the gas-phase reaction cyclo[C(CH2CH3)CH2CH2CH2CH2CH] → cyclo[C(CH2)CH2CH2CH2CH2CH] + CH3 was studied in r2SCAN+rVV10//PBE0-D3(BJ), where its ΔH_rxn at 298 K equals 276.8 kJ/mol. Within ωB97M-V//ωB97X-D3(BJ), the homogeneous gas reaction in which AlF3 and SiH2I2 swap ligands to yield AlF2I and SiH2FI (remark: not checked against measurements) is found to have a heat of reaction ΔH at 298 K of -20.3 kJ/mol, a ΔrG(100 °C, 1 bar) of -26.8 kJ/mol, a ΔrG(200 °C, 1 bar) of -28.7 kJ/mol, a ΔrG(300 °C, 1 bar) of -30.6 kJ/mol and a ΔrG(400 °C, 1 bar) of -32.5 kJ/mol.